First-principles data

Within DFT (r2SCAN), La$_4$ZrN$_5$ (I4, No. 79) is found to have a formation enthalpy of -1.60 eV per atom.
Bi$_3$ScS$_6$ (R$\bar{3}$, No. 148) was studied in r2SCAN+rVV10, where its formation enthalpy equals -0.83 eV per atom.